crystal  symmetry  case  theory  calculated electronic band gap [eV]  measured
KGaSnS4  I-4  +1.5% biaxial strain in the (001) plane, other dimensions held  HSE  3.43  unstrained KGaSnS4 (cubic, Pa-3): band gap = 2.1 eV
CsAgF5  C2/m  -  SOGGA11  0.00  -